Computed values

cubic HfIrCo4 in F-43m; SevenNet-l3i5 (machine-learned potential); G_VRH: 75.28 GPa; polycrystalline Young's modulus (Hill): 198.8 GPa; elastic stiffness coefficient c11: 278.1 GPa; elastic stiffness coefficient c12: 138.2 GPa; elastic stiffness coefficient c44: 79.08 GPa; Voigt-Reuss-Hill Poisson ratio ν_VRH: 0.321
tetragonal Mg3PtAu2 in P4/mmm; MACE-MPA-0 (machine-learned potential); G_VRH: 24.28 GPa; polycrystalline Young's modulus (Hill): 66.37 GPa; elastic stiffness coefficient c11: 94.11 GPa; elastic stiffness coefficient c12: 78.35 GPa; elastic stiffness coefficient c13: 78.96 GPa; elastic stiffness coefficient c33: 88.61 GPa
tetragonal Cs2Mg2PAs in P4mm; PBEsol; G_VRH: 17.47 GPa; polycrystalline Young's modulus (Hill): 41.35 GPa; elastic stiffness coefficient c11: 62.83 GPa; elastic stiffness coefficient c12: 7.81 GPa; elastic stiffness coefficient c13: 12.58 GPa
orthorhombic TaPt2 in Immm; PET-MAD-S 1.6 (machine-learned potential); G_VRH: 104.8 GPa; polycrystalline Young's modulus (Hill): 271.1 GPa; Voigt-Reuss-Hill Poisson ratio ν_VRH: 0.294; v_L (polycrystal): 4.239 km/s; speed of sound (shear waves, polycrystal): 2.290 km/s; Debye temperature from elastic constants: 303.1 K